First-principles data

| Compound | Space group | Method | Result |
|---|---|---|---|
| LiPa3O8 | Pm-3m | r2SCAN | density 9.13 g/cm³; energy above competing phases -30 meV/atom; cohesive energy 7.32 eV/atom |
| CdTi(BO3)2 | R-3, No. 148 | r2SCAN | density 4.57 g/cm³; energy above competing phases -3 meV/atom; cohesive energy 6.10 eV/atom |
| CeCuSn | P6_3/mmc, No. 194 | r2SCAN | density 7.30 g/cm³; energy above competing phases 9 meV/atom; cohesive energy 4.31 eV/atom; states at Fermi level 0.15 per eV per atom |
| Gd2HgS4 | Fd-3m, No. 227 | r2SCAN | density 5.82 g/cm³; energy above competing phases 37 meV/atom; cohesive energy 4.62 eV/atom |
| BiSb3S6 | P2_1/m, No. 11 | r2SCAN+rVV10 | density 5.10 g/cm³; energy above competing phases 22 meV/atom; cohesive energy 3.27 eV/atom |
| YNi4Si | Cmmm | r2SCAN | density 7.32 g/cm³; energy above competing phases -55 meV/atom; cohesive energy 5.15 eV/atom; states at Fermi level 0.59 per eV per atom |
| MgIr2P2 | P3221 | r2SCAN | density 9.23 g/cm³; energy above competing phases 147 meV/atom; cohesive energy 5.12 eV/atom |
| LaPd2Ge2 | I4/mmm | r2SCAN | density 8.47 g/cm³; energy above competing phases -27 meV/atom; cohesive energy 4.86 eV/atom; states at Fermi level 0.52 per eV per atom |